Computed values

At the rev-vdW-DF2 level, the (110) surface plane of NbRu5Al4 in P4/mmm (8.6 Å thick film) (remark: doubtful: it includes the strain energy of another functional's geometry) shows a surface energy of 2.5 J m-2.
According to GGA-PBEsol, the (100) surface plane of CdSbP in C2 (6.6 Å thick film) has a surface energy of 0.6 J m-2.